{"compound": "ordered Sb2S0.5Se2.5", "system": "neutral Se monovacancy (site 2 of 3) in a sheet, 20-atom host supercell", "method": "PBE", "electron affinity [eV]": 4.53}
{"compound": "monoclinic Bi4Sb2STe8", "space_group": "C2/m, #12", "system": "2D slab, 1-layer", "method": "r²SCAN+rVV10", "electron affinity [eV]": 4.41}
{"compound": "monoclinic SiS2", "space_group": "P21/c, #14", "system": "2D slab, 2L", "method": "LDA", "electron affinity [eV]": 3.59}
{"compound": "BiSbI5Br", "system": "sheet", "method": "PBEsol", "remark": "doubtful", "electron affinity [eV]": 3.93}
{"compound": "rhombohedral GaS", "space_group": "R-3m, #166", "system": "2D slab, 3L", "method": "HSE06@PBE", "electron affinity [eV]": 3.64}
{"compound": "PbSnSTe", "space_group": "R3m", "system": "(11-20) surface, 8.8 Å film", "method": "HSE06", "electron affinity [eV]": 3.44}
{"compound": "MgZnO2", "space_group": "Pmc21", "system": "(010) surface, 5.7 Å film", "method": "PBE", "electron affinity [eV]": 4.00}
{"compound": "Mg4ZnO5", "system": "(100) film, about 13 Å thick ({211} on the underlying cubic axes), with Ca for the outermost Mg", "method": "PBE+D3(BJ)", "electron affinity [eV]": 2.48}
{"compound": "NaZnF3", "space_group": "Pnma", "system": "(001) surface, 8.1 Å film", "method": "HSE06@PBE", "electron affinity [eV]": 3.13}
{"compound": "NaHS", "space_group": "P21/m", "system": "(010) surface, 9.0 Å film", "method": "r2SCAN", "electron affinity [eV]": 1.82}
{"compound": "akimotoite (MgSiO3)", "space_group": "R-3, #148", "system": "(0001) facet, slab thickness = 13.7 Å", "method": "RPBE+D3", "electron affinity [eV]": 1.01}
{"compound": "trigonal Si2CGe(11-20) surface", "space_group": "P3m1, #156", "system": "slab thickness = 7.0 Å", "method": "rev-vdW-DF2", "electron affinity [eV]": 4.56}